Ga4AsSe3 (space group I4/mmm) | r²SCAN+rVV10 (remark: with most of the surface rearranged) | elongation of the equilibrium crystal shape: 1.01 | Wulff shape flatness: 1 | dominant facet family's share of the equilibrium crystal shape (ECS) area: 41 % | average surface energy γ_avg of the Wulff particle: 0.51 J/m2 | formation energy E_f of 5 nm NPs: -0.284 eV/atom | sphericity Ψ of the equilibrium particle shape: 0.95
Co5Y (space group P6/mmm) | DFT-r2SCAN | elongation of the equilibrium crystal shape: 1.183 | Wulff shape flatness: 1 | dominant facet family's share of the equilibrium crystal shape (ECS) area: 21 % | average surface energy γ_avg of the Wulff particle: 2.03 J/m2 | formation energy E_f of 5 nm NPs: 0.143 eV/atom | sphericity Ψ of the equilibrium particle shape: 0.98
RbC4O3N2H4Br (space group P21/c) | DFT-r2SCAN | elongation of the equilibrium crystal shape: 1.159 | Wulff shape flatness: 1.67 | dominant facet family's share of the equilibrium crystal shape (ECS) area: 27 % | average surface energy γ_avg of the Wulff particle: 0.14 J/m2 | formation energy E_f of 5 nm NPs: -0.752 eV/atom | sphericity Ψ of the equilibrium particle shape: 0.86
La2CN3Cl (space group Cmmm) | r²SCAN+rVV10 | elongation of the equilibrium crystal shape: 1.37 | Wulff shape flatness: 1.284 | dominant facet family's share of the equilibrium crystal shape (ECS) area: 60 % | average surface energy γ_avg of the Wulff particle: 0.80 J/m2 | formation energy E_f of 5 nm NPs: -1.515 eV/atom | sphericity Ψ of the equilibrium particle shape: 0.84
BeIr5Sc2B2 (space group P4/mbm) | DFT-r2SCAN | elongation of the equilibrium crystal shape: 1 | Wulff shape flatness: 1.06 | dominant facet family's share of the equilibrium crystal shape (ECS) area: 34 % | average surface energy γ_avg of the Wulff particle: 2.46 J/m2 | formation energy E_f of 5 nm NPs: -0.643 eV/atom | sphericity Ψ of the equilibrium particle shape: 0.96
Ta3GeN (space group Cmcm) | r²SCAN+rVV10 | elongation of the equilibrium crystal shape: 1.4 | Wulff shape flatness: 1.046 | dominant facet family's share of the equilibrium crystal shape (ECS) area: 63 % | average surface energy γ_avg of the Wulff particle: 1.96 J/m2 | formation energy E_f of 5 nm NPs: -0.513 eV/atom | sphericity Ψ of the equilibrium particle shape: 0.88
Hf3Sc2N4 (space group P-3m1) | DFT-r2SCAN | elongation of the equilibrium crystal shape: 1.09 | Wulff shape flatness: 1 | dominant facet family's share of the equilibrium crystal shape (ECS) area: 98 % | average surface energy γ_avg of the Wulff particle: 1.603 J/m2 | formation energy E_f of 5 nm NPs: -1.698 eV/atom | sphericity Ψ of the equilibrium particle shape: 0.81
orthorhombic molybdenum digermanide | DFT-r2SCAN | elongation of the equilibrium crystal shape: 1.06 | Wulff shape flatness: 1.07 | dominant facet family's share of the equilibrium crystal shape (ECS) area: 26 % | average surface energy γ_avg of the Wulff particle: 1.81 J/m2 | formation energy E_f of 5 nm NPs: 0.078 eV/atom | sphericity Ψ of the equilibrium particle shape: 0.96
GaTh2 (space group I4/mcm) | r²SCAN+rVV10 | elongation of the equilibrium crystal shape: 1 | Wulff shape flatness: 1.04 | average surface energy γ_avg of the Wulff particle: 1.46 J/m2 | formation energy E_f of 5 nm NPs: -0.100 eV/atom | sphericity Ψ of the equilibrium particle shape: 0.97 | contribution of {001} to the surface area of the equilibrium crystal shape (ECS): 1.3 %
PdAg2F5 (space group C2/c) | DFT-r2SCAN | elongation of the equilibrium crystal shape: 1.105 | Wulff shape flatness: 1.12 | dominant facet family's share of the equilibrium crystal shape (ECS) area: 48 % | average surface energy γ_avg of the Wulff particle: 0.33 J/m2 | formation energy E_f of 5 nm NPs: -1.332 eV/atom
Zr5Sb3O (space group P63/mcm) | DFT-r2SCAN | elongation of the equilibrium crystal shape: 1 | Wulff shape flatness: 1.34 | dominant facet family's share of the equilibrium crystal shape (ECS) area: 61 % | average surface energy γ_avg of the Wulff particle: 1.039 J/m2 | formation energy E_f of 5 nm NPs: -1.059 eV/atom | sphericity Ψ of the equilibrium particle shape: 0.93
Rh3NdB2 (space group P6/mmm) | r²SCAN+rVV10 | elongation of the equilibrium crystal shape: 1 | Wulff shape flatness: 1.22 | dominant facet family's share of the equilibrium crystal shape (ECS) area: 32 % | average surface energy γ_avg of the Wulff particle: 2.10 J/m2 | formation energy E_f of 5 nm NPs: -0.512 eV/atom | sphericity Ψ of the equilibrium particle shape: 0.96
InBi2O5 (space group Pnma) | DFT-r2SCAN (remark: with most of the surface rearranged) | elongation of the equilibrium crystal shape: 1.02 | Wulff shape flatness: 1.226 | dominant facet family's share of the equilibrium crystal shape (ECS) area: 36 % | average surface energy γ_avg of the Wulff particle: 0.50 J/m2 | formation energy E_f of 5 nm NPs: -1.244 eV/atom | sphericity Ψ of the equilibrium particle shape: 0.92
Cs3Ta(O2)4 (space group I-42m) | DFT-r2SCAN | elongation of the equilibrium crystal shape: 1 | Wulff shape flatness: 1.03 | dominant facet family's share of the equilibrium crystal shape (ECS) area: 55 % | average surface energy γ_avg of the Wulff particle: 0.29 J/m2 | formation energy E_f of 5 nm NPs: -1.529 eV/atom | sphericity Ψ of the equilibrium particle shape: 0.94
SnGa2Te (space group I-42d) | r²SCAN+rVV10 | elongation of the equilibrium crystal shape: 1.03 | Wulff shape flatness: 1 | dominant facet family's share of the equilibrium crystal shape (ECS) area: 39 % | average surface energy γ_avg of the Wulff particle: 0.643 J/m2 | formation energy E_f of 5 nm NPs: -0.020 eV/atom | sphericity Ψ of the equilibrium particle shape: 0.97
SnDy3Se2 (space group Immm) | r²SCAN+rVV10 | elongation of the equilibrium crystal shape: 1.05 | Wulff shape flatness: 1.018 | average surface energy γ_avg of the Wulff particle: 0.79 J/m2 | formation energy E_f of 5 nm NPs: -1.522 eV/atom | sphericity Ψ of the equilibrium particle shape: 0.82